Simulation summary

Formula & Symmetry & Case & Functional & Result \\
\hline
2H-tungsten sulfide selenide & - & - & r2SCAN+rVV10 & ρ$_{calc}$ 8.33 g cm⁻³; energy relative to competing phases 15 meV per atom; crystal binding energy relative to isolated atoms 5.48 eV per atom \\
AsSbTh & #129 & - & DFT-PBE & ρ$_{calc}$ 8.89 g cm⁻³; energy relative to competing phases -14 meV per atom; crystal binding energy relative to isolated atoms 4.97 eV per atom; Fermi-level density of states 0.36 per eV per atom \\
Zr5SiSb3 & P63/mcm & - & DFT-r2SCAN & ρ$_{calc}$ 7.47 g cm⁻³; energy relative to competing phases -19 meV per atom; crystal binding energy relative to isolated atoms 5.42 eV per atom; Fermi-level density of states 0.42 per eV per atom \\
Rb3Bi2F9 & P-3m1 & - & DFT-r2SCAN & ρ$_{calc}$ 4.56 g cm⁻³; energy relative to competing phases 113 meV per atom; crystal binding energy relative to isolated atoms 3.74 eV per atom \\
HfCo3Si2 & P6/mmm & no spin & DFT-r2SCAN & ρ$_{calc}$ 9.17 g cm⁻³; crystal binding energy relative to isolated atoms 5.54 eV per atom; Fermi-level density of states 0.418 per eV per atom \\
BCo$_{3}$Ga$_{2}$Rh$_{3}$ & #189 & - & DFT-r2SCAN & ρ$_{calc}$ 9.72 g cm⁻³; energy relative to competing phases 151 meV per atom; crystal binding energy relative to isolated atoms 4.98 eV per atom; Fermi-level density of states 0.54 per eV per atom \\
NaTl2CoCl6 & Fm-3m & no spin & r2SCAN+rVV10 & ρ$_{calc}$ 4.95 g cm⁻³; crystal binding energy relative to isolated atoms 3.16 eV per atom \\
Ba2NiTcO6 & Fm-3m & - & DFT-r2SCAN & ρ$_{calc}$ 6.79 g cm⁻³; energy relative to competing phases -30 meV per atom; crystal binding energy relative to isolated atoms 5.43 eV per atom; Fermi-level density of states 0.48 per eV per atom \\
Cl$_{4}$IRb & #140 & - & r2SCAN+rVV10 & ρ$_{calc}$ 3.10 g cm⁻³; energy relative to competing phases 40 meV per atom; crystal binding energy relative to isolated atoms 2.28 eV per atom \\
Co$_{3}$CrLi$_{4}$O$_{8}$ & #156 & - & r2SCAN+U & ρ$_{calc}$ 4.86 g cm⁻³; energy relative to competing phases 30 meV per atom \\
Br$_{4}$Hf$_{3}$S$_{2}$Te$_{2}$ & #10 & - & r2SCAN+rVV10 & ρ$_{calc}$ 6.13 g cm⁻³; energy relative to competing phases 37 meV per atom; crystal binding energy relative to isolated atoms 4.81 eV per atom \\
Cd3SbI3 & Pm & - & DFT-r2SCAN & ρ$_{calc}$ 4.78 g cm⁻³; energy relative to competing phases 6 meV per atom; crystal binding energy relative to isolated atoms 1.87 eV per atom \\
In$_{2}$NaRbTe$_{4}$ & #124 & - & r2SCAN+rVV10 & ρ$_{calc}$ 5.30 g cm⁻³; energy relative to competing phases 3 meV per atom; crystal binding energy relative to isolated atoms 2.97 eV per atom \\
K$_{2}$NpO$_{4}$ & #139 & - & DFT-PBE & ρ$_{calc}$ 5.01 g cm⁻³; energy relative to competing phases -74 meV per atom; crystal binding energy relative to isolated atoms 5.25 eV per atom \\
Mn$_{2}$P$_{4}$Sr$_{3}$Zn & #156 & - & r2SCAN+rVV10 & ρ$_{calc}$ 3.92 g cm⁻³; crystal binding energy relative to isolated atoms 3.81 eV per atom; Fermi-level density of states 0.10 per eV per atom \\
CsMo$_{2}$RhTe$_{6}$ & #2 & - & r2SCAN+rVV10 & ρ$_{calc}$ 5.94 g cm⁻³; energy relative to competing phases 45 meV per atom; crystal binding energy relative to isolated atoms 3.85 eV per atom; Fermi-level density of states 0.11 per eV per atom \\